DFT (PBEsol) predicts that La$_{2}$ScAlO$_{6}$ [#187] has a density of 5.258 g/cm³, a mean distance to the nearest neighbour of 2.041 Å, a lattice constant a of 3.725 Å, a lattice constant c of 11.71 Å and a mean distance from the La site to its 6 nearest neighbours of 2.389 Å. DFT (PBE) predicts that Sc2ZrSiO7 [Cm] has a density of 3.599 g/cm³, a mean distance to the nearest neighbour of 1.841 Å, a lattice constant a of 6.610 Å, a lattice constant b of 8.754 Å, a lattice constant c of 5.244 Å and a β of the conventional cell of 102.4 °. DFT (PBEsol) gives GeTiO3 [P4mm] a density of 4.537 g/cm³, a mean distance to the nearest neighbour of 1.901 Å, a lattice constant a of 3.715 Å, a lattice constant c of 4.470 Å and a mean distance from the Ge site to its 8 nearest neighbours of 2.498 Å. r2SCAN meta-GGA gives PdO [F-43m] a density of 7.208 g/cm³, a mean distance to the nearest neighbour of 2.092 Å, a lattice constant a of 4.832 Å and a shortest distance from Pd to another atom of 2.092 Å. Measurements on PdO (P42/mmc) find a density of 8.31 g/cm³. DFT (PBEsol) predicts that FePd [R-3m] (spins alternating (0001) planes) has a density of 10.21 g/cm³ and a mean distance to the nearest neighbour of 2.629 Å. DFT (PBE) predicts that PdRuSi$_{2}$ [#11] has a density of 7.675 g/cm³, a mean distance to the nearest neighbour of 2.436 Å, a lattice constant a of 5.655 Å, a lattice constant b of 3.118 Å, a lattice constant c of 6.471 Å and a β of the conventional cell of 90.48 °. DFT (PBE) predicts that TiCoCu$_{2}$Al$_{2}$ [#38] has a density of 5.991 g/cm³, a mean distance to the nearest neighbour of 2.489 Å, a lattice constant a of 4.145 Å, a lattice constant b of 4.026 Å, a lattice constant c of 9.562 Å and a mean distance from the Cu site to its 12 nearest neighbours of 2.689 Å. DFT (PBE) gives BiIn3PAs3 [Amm2] a density of 5.419 g/cm³, a mean distance to the nearest neighbour of 2.691 Å, a lattice constant a of 4.417 Å, a lattice constant b of 8.961 Å, a lattice constant c of 12.53 Å and a mean distance from the Bi site to its 4 nearest neighbours of 2.845 Å. DFT (PBEsol) gives ordered Ga$_{0.5}$Al$_{0.5}$N [#156] a density of 4.741 g/cm³, a mean distance to the nearest neighbour of 1.909 Å, a lattice constant a of 3.146 Å, a lattice constant c of 5.096 Å and a mean distance from the N site to its 4 nearest neighbours of 1.922 Å. DFT (PBE) gives HfGeO$_{4}$ [#65] a density of 7.779 g/cm³, a mean distance to the nearest neighbour of 1.952 Å, a lattice constant a of 6.549 Å, a lattice constant b of 6.692 Å, a lattice constant c of 3.070 Å and a mean distance from the Hf site to its 6 nearest neighbours of 2.076 Å. r2SCAN meta-GGA predicts that MgHfO3 [P4mm] has a density of 6.078 g/cm³, a mean distance to the nearest neighbour of 2.008 Å, a lattice constant a of 3.954 Å and a mean distance from the Hf site to its 5 nearest neighbours of 2.020 Å. r2SCAN meta-GGA predicts that NbSiC$_{2}$ [#156] has a density of 4.919 g/cm³, a mean distance to the nearest neighbour of 1.967 Å, a lattice constant a of 3.210 Å, a lattice constant c of 10.97 Å and a mean distance from the Nb site to its 4 nearest neighbours of 2.071 Å. DFT (PBE) gives MnAs$_{2}$FeO$_{6}$ [#160] a density of 4.510 g/cm³, a mean distance to the nearest neighbour of 1.866 Å, a lattice constant a of 5.555 Å, a lattice constant c of 14.74 Å and a mean distance from the As site to its 3 nearest neighbours of 1.852 Å. DFT (PBEsol) predicts that Ag$_{2}$ZnSnTe$_{4}$ [#39] has a density of 6.022 g/cm³, a mean distance to the nearest neighbour of 2.663 Å, a lattice constant a of 8.931 Å, a lattice constant b of 9.013 Å and a lattice constant c of 12.47 Å. rev-vdW-DF2 predicts that GeBiSbTe4 [R3m, No. 160] has a density of 6.795 g/cm³, a mean distance to the nearest neighbour of 3.011 Å, a lattice constant a of 4.314 Å, a lattice constant c of 41.56 Å and a mean distance from the Te site to its first shell of neighbours of 3.111 Å. DFT (PBEsol) predicts that AuBiNb$_{2}$O$_{6}$ [#25] has a density of 8.798 g/cm³, a mean distance to the nearest neighbour of 2.062 Å, a lattice constant a of 3.672 Å, a lattice constant b of 7.600 Å, a lattice constant c of 4.652 Å and a mean distance from the Nb site to its 5 nearest neighbours of 1.990 Å. DFT (PBE) gives Ruddlesden–Popper Sr3Ti2O7 [I4/mmm] a density of 4.916 g/cm³, a mean distance to the nearest neighbour of 2.128 Å, a lattice constant a of 3.938 Å, a lattice constant c of 20.50 Å and a mean distance from the Ti site to its 6 nearest neighbours of 1.975 Å. Experimentally, it has a = 3.9 Å (Ruddlesden-Popper n=2). DFT (PBEsol) predicts that TiVO$_{4}$ [#119] (initial space group: Pmn21) has a density of 4.124 g/cm³, a mean distance to the nearest neighbour of 1.908 Å, a lattice constant a of 3.739 Å, a lattice constant c of 9.380 Å and a shortest distance from V to another atom of 1.900 Å. DFT (PBEsol) predicts that ordered Ge$_{0.625}$Sn$_{0.375}$ [#25] has a density of 5.516 g/cm³, a mean distance to the nearest neighbour of 2.557 Å, a lattice constant a of 4.244 Å, a lattice constant b of 8.494 Å, a lattice constant c of 6.007 Å and a mean distance from the Sn site to its 4 nearest neighbours of 2.637 Å. DFT (PBE) gives CdGa$_{2}$Se$_{4}$ [#227] a density of 5.521 g/cm³, a mean distance to the nearest neighbour of 2.640 Å, a lattice constant a of 11.10 Å and a mean distance from the Ga site to its 6 nearest neighbours of 2.639 Å. Experiment gives CdGa2Se4 (defect chalcopyrite, I-4) a density of 5.32 g/cm³. DFT (PBE) gives RbHgBr$_{3}$ [#221] a density of 4.842 g/cm³, a mean distance to the nearest neighbour of 3.059 Å, a lattice constant a of 5.649 Å and a mean distance from the Hg site to its 6 nearest neighbours of 2.825 Å. DFT (PBE) predicts that NbZrO$_{4}$ [#115] has a density of 6.165 g/cm³, a mean distance to the nearest neighbour of 2.059 Å, a lattice constant a of 3.594 Å, a lattice constant c of 5.175 Å and a mean distance from the Nb site to its 4 nearest neighbours of 2.044 Å. DFT (PBEsol) predicts that YInBN$_{3}$ [#12] has a density of 5.756 g/cm³, a mean distance to the nearest neighbour of 1.809 Å, a lattice constant a of 15.55 Å, a lattice constant b of 3.121 Å, a lattice constant c of 6.474 Å and a β of the conventional cell of 109.6 °. rev-vdW-DF2 gives GeSb$_{2}$Te$_{4}$ [#160] a density of 6.290 g/cm³, a mean distance to the nearest neighbour of 2.993 Å, a lattice constant a of 4.282 Å, a lattice constant c of 41.23 Å and a shortest distance from Ge to another atom of 2.853 Å. Measurements on GeSb2Te4 (stable, layered, R-3m) find a density of 6.467 g/cm³ (calculated from lattice parameters).